* intermetallic Co$_{2}$Pt$_{3}$Cu$_{2}$ (R3m): DFT-r2SCAN DOS within ~0.2 eV of E$_{F}$ 0.699 states/eV per atom, DOS spin polarization near E$_{F}$ -48.93 %, max. atomic spin moment m$_{s}$ 2.075 μ_B
* As$_{4}$BeGeMgPb (C2): mTASK calculated minimum direct band gap 0.639 eV
* magnesium scandium oxide Mg$_{2}$Sc$_{2}$O$_{5}$ (P6$_{3}$/mmc): DFT-HSE06 calculated band-gap energy 4.56 eV
* strontium tin titanium oxide SrSn$_{3}$Ti$_{4}$O$_{12}$ (Amm2), -1% uniaxial deformation along [010]: M06-SX calculated band-gap energy 2.83 eV
* cobalt zirconium hexafluoride (I4/m): DFT-PBEsol E$_{f}$ -2.95 eV/atom
* As$_{3}$Be$_{2}$PSi$_{2}$ (C2): mTASK m$_{h}$* (harmonic average over directions) 0.257 mₑ, median of the optical transition energies 6.007 eV
* Cd$_{6}$Se$_{5}$Te$_{3}$Zn$_{2}$ (P3m1), [0001]–[1$\bar{1}$00] shear strain: +0.75%: DFT-HSE06 calculated minimum direct band gap 0.920 eV, strain-induced change in total energy -0.404 meV per atom, shear stress 0.108 GPa
* manganese germanide Mn$_{3}$Ge (P6$_{3}$/mmc): DFT-PBEsol mean atomic volume 11.5 A^3/atom
* Tl2NiH4 (I4/mmm): DFT (LDA) (remark: doubtful: it includes the strain energy of another functional's geometry) E$_{f}$ 0.16 eV/atom
* Pb$_{5}$SSe$_{4}$ (C2/m), (001) biaxial strain, ε = +1%: PET-MAD-S 1.6 (machine-learned potential) mean atomic volume 29.3 A^3/atom
* Sb$_{3}$Si (R$\bar{3}$m): PET-MAD-S 1.6 (machine-learned potential) (remark: without LO-TO splitting) highest-frequency Γ mode without LO–TO splitting 247 cm⁻¹
* BeGa$_{2}$N$_{4}$Si (I$\bar{4}$2m): DFT-PBEsol Debye temperature Θ$_{D}$ from the average sound velocity 795.3 K
* intermetallic Co$_{4}$Ni$_{3}$Cu (P2/m), -2% uniaxial deformation along [010]: DFT-PBEsol DOS within ~0.2 eV of E$_{F}$ 1.032 states/eV per atom, DOS spin polarization near E$_{F}$ -69.58 %, max. atomic spin moment m$_{s}$ 1.688 μ_B, strain-induced change in total energy 4.567 meV per atom, uniaxial stress (tension positive) -7.244 GPa
* SrRu2Pb2 (I4/mmm), on the lattice of SrRu2Ge2: PBEsol+SOC DOS within ~0.2 eV of E$_{F}$ 0.528 states/eV per atom
* Mg$_{3}$Se$_{4}$Sn$_{3}$Te$_{2}$ (C2/m): rMS-RPBEl calculated band-gap energy 0.00 eV
* Al4As3Sb (R3m), -1% uniaxial strain along [0001]: DFT-PBEsol mean atomic volume 24.3 A^3/atom